* AbA/CaC/AcA/CaC-stacked 4-layer WS2, sites lettered from the bottom, anions in capitals: rev-vdW-DF2 with spin-orbit coupling (remark: not checked against measurements) vacuum-aligned VBM at Γ (upper-side vacuum) -5.378 eV, wavefunction weight on layer 1 from the bottom at the valence band edge E_v 15 %, wavefunction weight on layer 2 from the bottom at the valence band edge E_v 42 %, wavefunction weight on layer 3 from the bottom at the valence band edge E_v 35 %, wavefunction weight on layer 4 from the bottom at the valence band edge E_v 8 %, E_CBM at wave vector 0.53 × ΓK w.r.t. the vacuum above the top surface -4.341 eV
* van der Waals stack of two identically oriented BN monolayers in the Ab Bc arrangement, at +4% biaxial strain, sites lettered from the bottom, anions in capitals: rev-vdW-DF2 with spin-orbit coupling (remark: not checked against measurements) valence band maximum at the K point with respect to the top-surface vacuum level -6.016 eV, wavefunction weight on layer 1 from the bottom at the valence band edge E_v 100 %, wavefunction weight on layer 2 from the bottom at the valence band edge E_v 0.00 %, conduction band edge at K with respect to the vacuum level above the slab -1.812 eV, layer-resolved CBM weight (layer 1, numbered bottom to top) 0.00 %, layer-resolved CBM weight (layer 2, numbered bottom to top) 100 %
* 4-layer WSe2 slab with the stacking sequence AbA BcB CbC AcA, sites lettered from the bottom, anions in capitals: optB86b-vdW (remark: not checked against measurements) vacuum-aligned VBM (upper-side vacuum) -5.027 eV, conduction band minimum relative to the top vacuum level -3.915 eV